{"formula": "ZnCrMnO4", "sg": "C2/c, No. 15", "xc": "PBE+U", "net magnetic moment μ [μ_B/atom]": 0.0}
{"formula": "LiFeS2O8", "sg": "C2/m, No. 12", "xc": "PBE", "net magnetic moment μ [μ_B/atom]": 0.4}
{"formula": "B2 PdMn", "sg": "Pm-3m, No. 221", "xc": "WC", "remark": "not the ground state", "net magnetic moment μ [μ_B/atom]": 2.2}
{"formula": "ordered Fe3Ge0.5Si0.5", "sg": "P4/mmm, No. 123", "case": "+2% biaxial strain in the (001) plane, other dimensions held", "xc": "PBE", "net magnetic moment μ [μ_B/atom]": 1.6}
{"formula": "VSe", "sg": "Cmcm, No. 63", "case": "at 8 GPa", "xc": "PBE", "net magnetic moment μ [μ_B/atom]": 0.0}
{"formula": "Na4RuIrO6", "sg": "C2", "case": "+0.5% uniaxial strain along [100]", "xc": "PBEsol", "net magnetic moment μ [μ_B/atom]": 0.2}
{"formula": "thortveitite-type Mn2P2O7", "case": "+1% biaxial strain in the (100) plane", "xc": "PBE", "net magnetic moment μ [μ_B/atom]": 0.9}
{"formula": "MnS2", "sg": "Pa-3, No. 205", "xc": "RPBE", "net magnetic moment μ [μ_B/atom]": 0.3}
{"formula": "Fe2PtCo", "sg": "Pmm2, No. 25", "xc": "PW91", "net magnetic moment μ [μ_B/atom]": 1.8}
{"formula": "NiAl2", "sg": "Fm-3m, No. 225", "case": "on the lattice of AuAl2", "xc": "LDA (VWN)", "net magnetic moment μ [μ_B/atom]": 0.0}
{"formula": "LiMoP2O8", "sg": "P21/c", "case": "-3% uniaxial strain along [100]", "xc": "PBE", "net magnetic moment μ [μ_B/atom]": 0.1}
{"formula": "AuBe5-type ZrNi5", "sg": "F-43m, No. 216", "case": "+2.4% biaxial strain in the (111) plane, other dimensions held", "xc": "PBE", "remark": "doubtful", "net magnetic moment μ [μ_B/atom]": 0.1}
{"formula": "NaFeSn2F11", "sg": "C2/m, No. 12", "xc": "r2SCAN", "net magnetic moment μ [μ_B/atom]": 0.3}
{"formula": "Mg3MnSi2O8", "sg": "P21/c", "xc": "r2SCAN", "net magnetic moment μ [μ_B/atom]": 0.4}
{"formula": "Mo3ReS5Se3", "sg": "P3m1, No. 156", "case": "+1.6% biaxial strain in the (0001) plane, other dimensions held", "xc": "LAK", "net magnetic moment μ [μ_B/atom]": 0.1}
{"formula": "Li3Co2VO6", "sg": "C2/m, No. 12", "case": "-3% uniaxial strain along [010]", "xc": "PBEsol", "net magnetic moment μ [μ_B/atom]": 0.2}
{"formula": "CrTiCN", "sg": "R3m", "case": "-1% biaxial strain in the (0001) plane", "xc": "PBEsol", "remark": "not the ground state", "net magnetic moment μ [μ_B/atom]": 0.3}
{"formula": "Cr2PI", "sg": "Pmn21", "case": "+2% uniaxial strain along [001]", "xc": "PBE", "net magnetic moment μ [μ_B/atom]": 0.0}
{"formula": "CsCl-type CoAl", "case": "on the lattice of CoGa", "xc": "PBE", "net magnetic moment μ [μ_B/atom]": 0.0}
{"formula": "Li2NbOsO6", "sg": "R3", "case": "-1.6% biaxial strain in the (0001) plane", "xc": "r2SCAN", "net magnetic moment μ [μ_B/atom]": 0.3}
{"formula": "MgNi2O3", "sg": "P-3m1, No. 164", "xc": "PBEsol0", "net magnetic moment μ [μ_B/atom]": 0.7}
{"formula": "KLaCrO3", "sg": "C2, No. 5", "case": "+2.4% biaxial strain in the (001) plane", "xc": "PBE+U", "net magnetic moment μ [μ_B/atom]": 0.0}
{"formula": "CrWMoC2", "sg": "R3m", "case": "on the lattice of TiWMoC2", "xc": "PBE", "net magnetic moment μ [μ_B/atom]": 0.1}
{"formula": "Zr2VSnSe8", "sg": "P-3m1, No. 164", "xc": "PBE+D3(BJ)", "net magnetic moment μ [μ_B/atom]": 0.1}
{"formula": "V3Si", "sg": "P6_3/mmc, No. 194", "xc": "LDA", "net magnetic moment μ [μ_B/atom]": 0.0}
{"formula": "GdGa2AlO6", "sg": "R3, No. 146", "xc": "PBEsol", "net magnetic moment μ [μ_B/atom]": 0.7}
{"formula": "LiNiO2", "sg": "C2/m, No. 12", "case": "+4.5% biaxial strain in the (100) plane, other dimensions held", "xc": "PBEsol", "net magnetic moment μ [μ_B/atom]": 0.2}
{"formula": "TaTiO4", "sg": "P-42_1m, No. 113", "case": "on the lattice of TaNbO4", "xc": "PBEsol", "net magnetic moment μ [μ_B/atom]": 0.1}
{"formula": "Fe2Co6NiSi3", "sg": "I4/mmm, No. 139", "case": "+1% uniaxial strain along [100]", "xc": "vdW-DF-cx", "net magnetic moment μ [μ_B/atom]": 1.0}
{"formula": "Fe3Pt2Ni5", "sg": "C2/m, No. 12", "xc": "PBEsol", "net magnetic moment μ [μ_B/atom]": 1.2}
{"formula": "Sr2VPtO6", "sg": "P4/mmm, No. 123", "xc": "PBE", "net magnetic moment μ [μ_B/atom]": 0.0}
{"formula": "MnTe", "sg": "P63/mmc", "case": "+1.5% biaxial strain in the (11-20) plane, other dimensions held", "xc": "PBE+rVV10L", "net magnetic moment μ [μ_B/atom]": 0.0}